{"compound": "RhSn4", "space_group": "P3_121, trigonal", "system": "biaxial ε∥ = +2%, (11-20) plane", "method": "HSE06", "calculated energy band gap [eV]": 0.00}
{"compound": "Cs2LuInI6", "space_group": "P4/mmm, tetragonal", "method": "r2SCAN+D3(BJ)", "calculated energy band gap [eV]": 0.00}
{"compound": "AlB2", "space_group": "P6/mmm, hexagonal", "system": "uniaxial strain ε = -1% along [1-100]", "method": "GW (G0W0@PBEsol)", "calculated energy band gap [eV]": 0.00}
{"compound": "Cs4TaV3N8", "space_group": "P-4m2, tetragonal", "system": "same cell size and shape as Cs4TaNb3N8", "method": "PBEsol", "calculated energy band gap [eV]": 0.63}
{"compound": "Pb2HfSnO6", "space_group": "Fm-3m, cubic", "method": "HSE06", "calculated energy band gap [eV]": 3.71}
{"compound": "Ag2Al5", "space_group": "C2/m, monoclinic", "method": "r2SCAN", "calculated energy band gap [eV]": 0.00}
{"compound": "CH4N2Se", "space_group": "P-42_1m, tetragonal", "system": "biaxial ε∥ = +2%, (001) plane", "method": "r2SCAN+D3(BJ)", "calculated energy band gap [eV]": 3.70}
{"compound": "Ag3BiSe4", "space_group": "Pmm2, orthorhombic", "method": "HSE06", "calculated energy band gap [eV]": 0.00}
{"compound": "TaNbSi2P2", "space_group": "Pm, monoclinic", "method": "HISS", "calculated energy band gap [eV]": 0.00}
{"compound": "CuMoFe2Pt4", "space_group": "P4/mmm, tetragonal", "method": "HSE06", "calculated energy band gap [eV]": 0.00}
{"compound": "TaWSSe3", "space_group": "P-3m1, trigonal", "system": "at a pressure of 6 GPa", "method": "HSE06+D3(BJ)", "calculated energy band gap [eV]": 0.00}
{"compound": "Tl4WO5", "space_group": "I4, tetragonal", "method": "r2SCAN", "calculated energy band gap [eV]": 2.21}
{"compound": "BaSrAg2Sb2", "space_group": "P-3m1, trigonal", "method": "LDA", "calculated energy band gap [eV]": 0.00}
{"compound": "Sr4In6O12S", "space_group": "I-43m", "method": "PBEsol", "calculated energy band gap [eV]": 1.51}
{"compound": "Cd3Hg2ZnTe6", "space_group": "Cm, monoclinic", "method": "HSE06", "calculated energy band gap [eV]": 0.98}
{"compound": "87R-SiC", "system": "uniaxial strain ε = +1.5% along [1-100]", "method": "HSE06", "calculated energy band gap [eV]": 2.78, "measured": "unstrained SiC (phase not stated): band gap = 2.3 eV (298 K, one of two polymorphs)"}